{"compound": "WMn2Ge", "space_group": "P4/mmm, No. 123", "method": "GGA-PBEsol", "remark": "without LO-TO splitting", "highest zone-center phonon frequency [cm⁻¹]": 315}
{"compound": "Ag9Cu", "space_group": "Pmmm, No. 47", "method": "GGA-PBEsol", "remark": "without LO-TO splitting", "highest zone-center phonon frequency [cm⁻¹]": 184}
{"compound": "Zr3AlSe", "space_group": "Cmcm, No. 63", "method": "GGA-PBEsol", "remark": "without LO-TO splitting", "highest zone-center phonon frequency [cm⁻¹]": 346}
{"compound": "ordered Si0.5Ge0.25Sn0.25", "space_group": "Pmm2, No. 25", "method": "GFN1-xTB (tight binding)", "remark": "without LO-TO splitting", "highest zone-center phonon frequency [cm⁻¹]": 458}
{"compound": "CaPbY4O8", "space_group": "F-43m", "method": "MACE-MPA-0 (machine-learned potential)", "remark": "without LO-TO splitting", "highest zone-center phonon frequency [cm⁻¹]": 506}
{"compound": "NiCo2Cu2Al", "space_group": "Imm2, No. 44", "method": "PET-OMat-S (machine-learned potential)", "remark": "without LO-TO splitting", "highest zone-center phonon frequency [cm⁻¹]": 337}
{"compound": "La3RuSi", "space_group": "Pm-3m, No. 221", "method": "PET-OMAD-S (machine-learned potential)", "remark": "without LO-TO splitting", "highest zone-center phonon frequency [cm⁻¹]": 119}
{"compound": "In4PSb3", "space_group": "I-42m", "method": "SOGGA", "remark": "without LO-TO splitting", "highest zone-center phonon frequency [cm⁻¹]": 298}
{"compound": "C16H12N8Se2", "space_group": "P-1, No. 2", "method": "rVV10", "remark": "without LO-TO splitting", "highest zone-center phonon frequency [cm⁻¹]": 3141}
{"compound": "Zn6STe5", "space_group": "P3m1", "method": "Stillinger-Weber (force field)", "remark": "without LO-TO splitting", "highest zone-center phonon frequency [cm⁻¹]": 396}
{"compound": "KLiTlBi", "space_group": "R3m, No. 160", "method": "GGA-PBEsol", "remark": "without LO-TO splitting", "highest zone-center phonon frequency [cm⁻¹]": 331}
{"compound": "Cr4C3O", "space_group": "Cmmm, No. 65", "method": "SevenNet-0 (machine-learned potential)", "remark": "doubtful: it relaxed to a cell whose proportions differ from the given one's by over 8%; without LO-TO splitting", "highest zone-center phonon frequency [cm⁻¹]": 840}
{"compound": "CrMnNi6", "space_group": "P4/mmm, No. 123", "method": "PET-OMat-S (machine-learned potential)", "remark": "without LO-TO splitting", "highest zone-center phonon frequency [cm⁻¹]": 285}
{"compound": "α-Li3N", "system": "under biaxial strain of -2% in the (0001) plane", "method": "AM05", "remark": "without LO-TO splitting", "highest zone-center phonon frequency [cm⁻¹]": 663}
{"compound": "Ru4Rh2NiAl7", "space_group": "C2/m, No. 12", "method": "GGA-PBEsol", "remark": "without LO-TO splitting", "highest zone-center phonon frequency [cm⁻¹]": 377}
{"compound": "Hf4Ni3Zn", "space_group": "P4/mmm, No. 123", "method": "SevenNet-l3i5 (machine-learned potential)", "remark": "without LO-TO splitting", "highest zone-center phonon frequency [cm⁻¹]": 152}
{"compound": "Bi2RuFeO6", "space_group": "P4/mmm, No. 123", "method": "MACE-MPA-0 (machine-learned potential)", "remark": "without LO-TO splitting", "highest zone-center phonon frequency [cm⁻¹]": 636}
{"compound": "C15 ZrCo2", "space_group": "Fd-3m, No. 227", "system": "under biaxial strain of +1% in the (001) plane", "method": "MACE-MPA-0 (machine-learned potential)", "remark": "without LO-TO splitting", "highest zone-center phonon frequency [cm⁻¹]": 274}
{"compound": "YTlSeTe", "space_group": "P-6m2", "method": "GGA-PBEsol", "remark": "without LO-TO splitting", "highest zone-center phonon frequency [cm⁻¹]": 207}
{"compound": "Na3ClBr2", "space_group": "P-3m1", "method": "LDA", "remark": "without LO-TO splitting", "highest zone-center phonon frequency [cm⁻¹]": 228}
{"compound": "WGaF6", "space_group": "F-43m, No. 216", "method": "PET-MAD-S 1.6 (machine-learned potential)", "remark": "without LO-TO splitting", "highest zone-center phonon frequency [cm⁻¹]": 663}
{"compound": "WAg12", "space_group": "Im-3, No. 204", "method": "SevenNet-l3i5 (machine-learned potential)", "remark": "without LO-TO splitting", "highest zone-center phonon frequency [cm⁻¹]": 148}
{"compound": "IrNi2Ge4", "space_group": "R-3m, No. 166", "method": "PET-OMat-S (machine-learned potential)", "remark": "without LO-TO splitting", "highest zone-center phonon frequency [cm⁻¹]": 234}
{"compound": "MgPo", "space_group": "F-43m", "method": "HSE", "remark": "without LO-TO splitting", "highest zone-center phonon frequency [cm⁻¹]": 220}
{"compound": "K2UO4", "space_group": "Cmmm, No. 65", "method": "r²SCAN", "remark": "without LO-TO splitting", "highest zone-center phonon frequency [cm⁻¹]": 692}
{"compound": "CCl3F3Si", "space_group": "C2/m, No. 12", "system": "pressurized to 3 GPa", "method": "PET-MAD-S 1.6+D3(BJ) (machine-learned potential)", "remark": "without LO-TO splitting", "highest zone-center phonon frequency [cm⁻¹]": 1160}
{"compound": "Pd8Zn2P", "space_group": "C2/m, No. 12", "method": "PET-OMat-S (machine-learned potential)", "remark": "without LO-TO splitting", "highest zone-center phonon frequency [cm⁻¹]": 397}
{"compound": "Mg2HgC3N6", "space_group": "C2/m", "method": "PET-OMAD-S (machine-learned potential)", "remark": "without LO-TO splitting", "highest zone-center phonon frequency [cm⁻¹]": 2058}
{"compound": "MgCu2SiTe4", "space_group": "I-42m, No. 121", "method": "PET-OMat-S+D3(BJ) (machine-learned potential)", "remark": "without LO-TO splitting", "highest zone-center phonon frequency [cm⁻¹]": 365}
{"compound": "Sr2PtCd3Ga4", "space_group": "P-4m2, No. 115", "method": "GGA-PBEsol", "remark": "without LO-TO splitting", "highest zone-center phonon frequency [cm⁻¹]": 202}
{"compound": "RbNiF6", "space_group": "R-3m", "method": "SevenNet-l3i5 (machine-learned potential)", "remark": "without LO-TO splitting", "highest zone-center phonon frequency [cm⁻¹]": 633}
{"compound": "ScIrCoSi", "space_group": "F-43m, No. 216", "method": "GGA-PBEsol", "remark": "without LO-TO splitting", "highest zone-center phonon frequency [cm⁻¹]": 322}